First-principles data

According to r²SCAN+rVV10, the (110) surface of CaPb [P4/mmm] (12.6 Å film) (remark: doubtful) has a density of states within about 0.2 eV of the Fermi level of 0.588 states/eV per atom.
According to r²SCAN, Mg2Cd2Zn4AsTe7 [P1] (near pair) (remark: doubtful) has an interaction energy of the pair (negative for attraction) of -0.015 eV.
According to GGA-PBEsol, a slab cut parallel to the (100) plane of ScCoC2 (about 12 Å thick, with nickel in place of the outermost cobalt) has a density of states within about 0.2 eV of the Fermi level of 0.361 states/eV per atom.
At the PBEsol+DMFT level, Mg3TiRh4 [P4/mmm] shows a largest lasting moment of a d shell in the paramagnet of 0.057 μB, a largest instantaneous moment of a d shell of 1.543 μB and a mass enhancement of the quasiparticles of 1.111.
According to HSE, Cs2RuCl5Br [I4mm] has a largest spin moment on one atom of 1.650 μB.
According to rev-vdW-DF2, the (100) surface of Y2Au2Bi [P4/mbm] (7.9 Å slab) has a work function of 4.00 eV.
According to MACE-MPA-0 (machine-learned potential), the (010) surface of TiV2WN2 [Imm2] (6.3 Å slab) has a surface energy of 1.87 J/m².
At the rVV10 level, a two-dimensional (2D) nanosheet of Sc2Bi2Sb2Te9 [Cm] (2-layer stack) shows an ionization energy of 5.15 eV.
At the HISS level, TiAuAl [F-43m] shows a shear modulus (Hill average) of 66.51 GPa, a Young's modulus (Hill average) of 172.2 GPa, an elastic constant C11 of 200.9 GPa, an elastic constant C12 of 109.0 GPa, an elastic constant C44 of 85.22 GPa and a Poisson's ratio (Hill average) of 0.294.
According to r²SCAN, melilite-type Ba2MgGe2O7 has a lattice constant a of 8.389 Å and a lattice constant c of 5.561 Å.
At the r²SCAN+D3(BJ) level, a two-dimensional (2D) nanosheet of ordered GaTe0.375Se0.625 [Cm] (2-layer stack) shows a cleavage energy of 0.29 J/m².
According to r²SCAN, a neutral interstitial F atom in double perovskite Ca2FeOsO6 (40 atoms per supercell, pure elements as reference) (remark: doubtful: the cells may be in different spin or electronic states, so their differences needn't come from the stated change) has a formation energy of -1.07 eV.
According to r²SCAN-L, P substituting for O (next to 6 La) in La3CdO4 [Pm-3m] (25% P) has a density of states within about 0.4 eV of the Fermi level of 0.372 states/eV per atom.
At the r²SCAN level, a slab cut parallel to the (100) plane of Ca2Ni2Ge (thickness: approx. 9 Å, indexing: ordered cell, substitution: Li for outermost Ca) shows a work function of 3.44 eV.
At the r²SCAN level, Co2Ni3Cu2 [Cm] shows a formation energy of 0.05 eV per atom.
According to r²SCAN, Zr2AgS4 [I4_1/amd] has a lattice constant a of 7.583 Å and a lattice constant c of 10.72 Å.
According to r²SCAN+SOC, a neutral In-on-Bi antisite in MgInBi [Pnma] (24-atom cell) has a density of states within about 0.4 eV of the Fermi level of 0.334 states/eV per atom.
According to r²SCAN+D3(BJ), neutral antisite Ga on the In sublattice (site 3 of 3) in In3Ga5Se6S2 [P3m1] (48-site supercell) has a mean outward shift of the defect site's first shell of neighbours of -0.147 Å and a largest shift of a host atom of 0.188 Å.
At the PET-OMAD-S (machine-learned potential) level, Ga2SiTe [I-42d] shows a bulk modulus of 51 GPa.
At the HISS level, the (11-20) surface of BiGaO3 [R-3] (10.3 Å slab) shows a computed smallest direct gap of 4.596 eV.
At the PET-OMat-S (machine-learned potential) level, neutral antisite Co on the Mn sublattice (next to 4 Co, 4 Ni and 4 Pt) in Mn3Co2Pt2Ni5 [Pm] (24 atoms per supercell, pure elements as reference) shows a formation energy of 0.38 eV.
At the r²SCAN level, Al4Te3SSe2 [Cm] shows a computed band gap of 1.78 eV.
According to HSE, a neutral Se vacancy in AuGaSe2 [P42/m] (32-atom cell) has a computed widest gap near the Fermi level of 2.642 eV and a computed gap between filled and empty levels of 2.642 eV.
According to HSE12s, a K substitutional on La (9-fold site) in La2Pt2Ge3 [P2_1/m] (1 out of 8) has a density of states within about 0.4 eV of the Fermi level of 0.296 states/eV per atom.